Formula; System; Theory; Remark; Result
N_O in amorphous In-Ga oxide (In:Ga = 1:1); on a fourfold-coordinated O site with Ga (1.98, 2.04 Å) and In (2.16, 2.54 Å) neighbors in the defect-free host; DD-PBE0; "a learned potential made the glass; not checked against measurements, and a related check on crystals missed; one site in one model"; "reaction energy ΔE for V_O (charge 0) + ½N₂ → filled site (charge -1) with EF at the conduction band minimum (negative if favourable) -1.01 eV; reaction energy ΔE for V_O (charge +2) + ½N₂ → filled site (charge -1) with EF at the conduction band minimum (negative if favourable) -1.93 eV"
N on O's site in amorphous In-Zn oxide (In:Zn = 1:2); mean over sites; DFT-r2SCAN; "a learned potential made the glass; not checked against measurements, and a related check on crystals missed"; "reaction energy ΔE for V_O (charge 0) + ½N₂ → filled site (charge -1) with EF at the conduction band minimum (negative if favourable) 1.09 eV; reaction energy ΔE for V_O (charge +2) + ½N₂ → filled site (charge -1) with EF at the conduction band minimum (negative if favourable) 1.63 eV"
F on O's site in amorphous Ga-Zn oxide (Ga:Zn = 2:1); at an O site originally bonded to Ga at 1.85 Å, Ga at 1.90 Å, Ga at 1.90 Å; DFT-HSE06; "a learned potential made the glass; not checked against measurements; one site in one model"; "reaction energy ΔE for V_O (charge 0) + ½F₂ → filled site (charge +1) with EF at the conduction band minimum (negative if favourable) -3.22 eV; reaction energy ΔE for V_O (charge +2) + ½F₂ → filled site (charge +1) with EF at the conduction band minimum (negative if favourable) -4.74 eV"
nitrogen substituting for oxygen in amorphous In₂O₃; at an O site with original In–O bond lengths of 2.12, 2.12, 2.18 and 2.25 Å; DFT-HSE06; "a learned potential made the glass; not checked against measurements, and a related check on crystals missed; one site in one model"; "reaction energy ΔE for V_O (charge 0) + ½N₂ → filled site (charge -1) with EF at the conduction band minimum (negative if favourable) 0.40 eV; reaction energy ΔE for V_O (charge +2) + ½N₂ → filled site (charge -1) with EF at the conduction band minimum (negative if favourable) 1.11 eV"